Calculated properties

Formula & Symmetry & Case & Method & Result \\
\hline
silicon monosulfide (SiS) & No. 36 & - & rVV10 & d$_{max}$ from S to its first coordination shell 2.180 angstrom \\
InScZnO$_{4}$ & No. 160 & - & DFT (PBEsol) & mean atomic volume 12.6 Å3/atom \\
In$_{5}$As$_{3}$S$_{3}$ & No. 25 & under biaxial strain of +3.6% in the (010) plane, other dimensions fixed & hybrid DFT (HSE06) & theoretical min. direct gap 0.924 eV; ΔE vs. the undeformed cell 19.96 meV/atom; direction-averaged in-plane stress σ$_{ip}$ (positive for tension) 2.970 GPa \\
ordered Si$_{0.5}$Ge$_{1.5}$N$_{2}$O & No. 1 & +3% (001) biaxial strain & hybrid DFT (HSE06) & theoretical band-gap energy 4.58 eV \\